formula; symmetry; case; theory; remark; result
AlGaN2; P4/mmm; under uniaxial strain of +1.5% in the [100] direction; DFT (r2SCAN); doubtful: the differences between the cells may be largely numerical noise or rounding; frequency of the lowest Γ-point optical mode (negative values denote imaginary frequencies) 221.7 cm^-1
Al3HgSc6Zn2; Cmmm; -; hybrid DFT (HSE06); -; computed VBM–CBM gap 0.00 eV
AuLa2LiO2S2; P-4m2; -; DFT (r2SCAN); -; atomic volume 18.1 Å³/atom
AgAuCa6In4; I4/mmm; -; PET-OMat-S (machine-learned potential); doubtful: it relaxed to a cell whose proportions differ from the given one's by over 8%; atomic volume 27.3 Å³/atom
AuInLiSc; F-43m; -; DFT (r2SCAN); -; hole conductivity effective mass (directional harmonic mean) 0.350 m₀
C3Lu2N6; C2/m; -; DFT (r2SCAN); -; effective mass of electrons 0.76 m₀
AgGa4InS4Se4; P-42m; shear strain of +1.5% between the [110] and [001] directions; PET-OMAD-S (machine-learned potential); -; "E(ε) − E(0) 0.322 meV/atom; shear stress 0.311 GPa"
HgPS2Se; C2/m; -; r2SCAN+D3(BJ); -; atomic volume 23.7 Å³/atom
AtSSb; P2_1/m; -; DFT (r2SCAN); without LO-TO splitting; top zone-centre optical mode 302 cm^-1
Mg2PbSiSb4; I-4; +0.8% biaxial strain in the (001) plane; DFT (r2SCAN); -; "lattice constant a 6.543 angstrom; cell parameter along the c axis 12.49 angstrom; ρ_calc 4.787 g/cm3; mean distance to the closest neighbouring atom 2.693 angstrom; d_min(Si–first shell) 2.590 angstrom; maximum distance from Si to its first-shell neighbors 2.590 angstrom"
MgCd4S2Se3; R3m; -4.5% uniaxial strain along [0001]; hybrid DFT (HSE06); -; "computed direct band gap 1.927 eV; E(ε) − E(0) 11.27 meV/atom; longitudinal stress in uniaxial tension (+) or compression (−) -2.862 GPa"
Al4GaN3P2; C2; -; HISS+SOC; -; computed direct band gap 2.985 eV
O4PtSr2; Cmmm; -; hybrid DFT (HSE06); -; computed VBM–CBM gap 2.62 eV
PtSSe5Ti2; P3m1; 4 GPa; r2SCAN+rVV10; -; computed VBM–CBM gap 0.00 eV
LaOsSi3; I4mm; on the lattice of LaFeSi3; PET-OMat-S (machine-learned potential); without LO-TO splitting; top zone-centre optical mode 423 cm^-1
Ge2Pb2SeTe3; R-3m; -; DFT (LDA); -; atomic volume 27.4 Å³/atom